Calculated properties

With r2SCAN meta-GGA, we obtain for Al₂Hf₃N in P4₁32, cubic a density of 10.37 g/cm³, a formation energy ΔEcp relative to the most competing phases of 60 meV per atom, an atomization energy per atom of 6.13 eV/atom and a N(EF) of 0.57 per eV per atom.

With r2SCAN meta-GGA, we obtain for Co47PdGa16 in Fmm2 a density of 8.99 g/cm³, a formation energy ΔEcp relative to the most competing phases of 88 meV per atom, an atomization energy per atom of 4.27 eV/atom and a N(EF) of 0.85 per eV per atom.

Calculations on NdTe3 in Cmcm with r²SCAN+rVV10 yield a density of 6.98 g/cm³, a formation energy ΔEcp relative to the most competing phases of -19 meV per atom and a N(EF) of 0.20 per eV per atom.

With r2SCAN meta-GGA, we obtain for N₆YZr₅ in C2/m, monoclinic a density of 7.02 g/cm³, a formation energy ΔEcp relative to the most competing phases of 24 meV per atom, an atomization energy per atom of 7.04 eV/atom and a N(EF) of 0.30 per eV per atom.

With r²SCAN+rVV10, we obtain for olivine-type LiO₄ScSi a density of 3.23 g/cm³, a formation energy ΔEcp relative to the most competing phases of -16 meV per atom and an atomization energy per atom of 6.40 eV/atom.

In the lab, BaGe4Rh2S6 (orthorhombic) shows a density of 5.36 g/cm³ (calculated from X-ray cell). Calculations on BaGe₄Rh₂S₆ in Pbca, orthorhombic with r2SCAN meta-GGA yield a density of 5.27 g/cm³, a formation energy ΔEcp relative to the most competing phases of 13 meV per atom and an atomization energy per atom of 4.43 eV/atom.

Calculations on Cl₃La₄S₂ in P3̄m1, trigonal with r²SCAN+rVV10 yield a density of 5.03 g/cm³, an atomization energy per atom of 5.38 eV/atom and a N(EF) of 0.464 per eV per atom.

With OFR2, we obtain for OsPZr in Pnma, orthorhombic a density of 11.34 g/cm³ and a N(EF) of 0.56 per eV per atom.

Calculations on K₂O₃S in P3̄m1, trigonal with r2SCAN meta-GGA yield a density of 2.47 g/cm³, a formation energy ΔEcp relative to the most competing phases of 86 meV per atom and an atomization energy per atom of 4.06 eV/atom.

Calculations on Al₃SiY₄ in Imm2, orthorhombic with r2SCAN meta-GGA yield a density of 3.99 g/cm³, a formation energy ΔEcp relative to the most competing phases of 5 meV per atom, an atomization energy per atom of 4.59 eV/atom and a N(EF) of 0.49 per eV per atom.

With r2SCAN meta-GGA, we obtain for IrO₄Sc in P2₁/c, monoclinic a density of 7.46 g/cm³, a formation energy ΔEcp relative to the most competing phases of 29 meV per atom and an atomization energy per atom of 5.81 eV/atom.

Experimentally, BC4N4Tl (I41/a) has a density of 2.895 g/cm³ (tetragonal, calculated from X-ray cell). With r2SCAN meta-GGA, we obtain for BC₄N₄Tl in I4₁/a, tetragonal a density of 2.98 g/cm³, a formation energy ΔEcp relative to the most competing phases of 487 meV per atom and an atomization energy per atom of 5.58 eV/atom.

Calculations on CrV in Pm3̄m, cubic (without spin polarization) with r2SCAN meta-GGA yield a density of 7.04 g/cm³, an atomization energy per atom of 4.03 eV/atom and a N(EF) of 0.935 per eV per atom.

With r²SCAN+rVV10, we obtain for AlPdTi in P6₃/mmc, hexagonal a density of 6.60 g/cm³, a formation energy ΔEcp relative to the most competing phases of -18 meV per atom, an atomization energy per atom of 5.05 eV/atom and a N(EF) of 0.64 per eV per atom.

With r2SCAN meta-GGA, we obtain for orthorhombic HoO₃Rh a density of 9.30 g/cm³ and a formation energy ΔEcp relative to the most competing phases of -48 meV per atom.

With r²SCAN+rVV10, we obtain for Bi₂Na₃PSr₃ in P6̄2m, hexagonal a density of 4.73 g/cm³, a formation energy ΔEcp relative to the most competing phases of 25 meV per atom and an atomization energy per atom of 2.91 eV/atom.

Calculations on AlO₆₄Si₃₁ in C2, monoclinic with r2SCAN meta-GGA yield a density of 2.29 g/cm³, a formation energy ΔEcp relative to the most competing phases of 28 meV per atom and an atomization energy per atom of 6.42 eV/atom.

In the lab, Ba3AlAs3 (Cmce) shows a density of 4.87 g/cm³ (orthorhombic, 200 K, from X-ray cell). Calculations on Ba3AlAs3 in Cmce with r2SCAN meta-GGA yield a density of 4.78 g/cm³, a formation energy ΔEcp relative to the most competing phases of -46 meV per atom and an atomization energy per atom of 3.90 eV/atom.

Calculations on Pd₅Sc₆Tc in Cmmm, orthorhombic with r2SCAN meta-GGA yield a density of 7.08 g/cm³, a formation energy ΔEcp relative to the most competing phases of -7 meV per atom, an atomization energy per atom of 5.07 eV/atom and a N(EF) of 0.57 per eV per atom.

With r2SCAN meta-GGA, we obtain for C₂SiZr₄ in P6₃/mmc, hexagonal a density of 5.92 g/cm³, a formation energy ΔEcp relative to the most competing phases of 179 meV per atom, an atomization energy per atom of 6.86 eV/atom and a N(EF) of 0.43 per eV per atom.

With r²SCAN+U, we obtain for Mo₈O₁₀Zn in Cc, monoclinic a density of 6.83 g/cm³ and a formation energy ΔEcp relative to the most competing phases of 285 meV per atom.

With r2SCAN meta-GGA, we obtain for Hf₃Se₂ in P6₃/mmc, hexagonal a density of 11.37 g/cm³, a formation energy ΔEcp relative to the most competing phases of 0 meV per atom, an atomization energy per atom of 5.92 eV/atom and a N(EF) of 0.21 per eV per atom.

Calculations on MgN₂Zr in I4₁/amd, tetragonal with r2SCAN meta-GGA yield a density of 5.21 g/cm³, a formation energy ΔEcp relative to the most competing phases of -112 meV per atom and an atomization energy per atom of 5.85 eV/atom.

Calculations on Ag2InGaTe4 in I-4 with r²SCAN+rVV10 yield a density of 5.95 g/cm³, a formation energy ΔEcp relative to the most competing phases of 2 meV per atom and an atomization energy per atom of 3.07 eV/atom.